Computed values

ZnCdMg2O4 in No. 115, +1% axial strain in the [001] direction by SevenNet-0 (machine-learned potential) → strain energy 0.200 meV atom⁻¹, uniaxial stress (tension positive) 0.484 GPa
full-Heusler AlCo2Mn, +1.6% equibiaxial strain in (001) by HSE12s (remark: doubtful) → strain energy 3.482 meV atom⁻¹, ⟨σ_∥⟩ (tension positive) 2.364 GPa
antiperovskite Sr3NSb, -2% equibiaxial strain in (001) by DFT-PBEsol → strain energy 9.100 meV atom⁻¹, ⟨σ_∥⟩ (tension positive) -2.713 GPa
Sr2AlNbO6 in Fm-3m, +1% biaxial strain in the (110) plane, other dimensions held by MACE-MPA-0 (machine-learned potential) → strain energy 2.904 meV atom⁻¹, ⟨σ_∥⟩ (tension positive) 3.719 GPa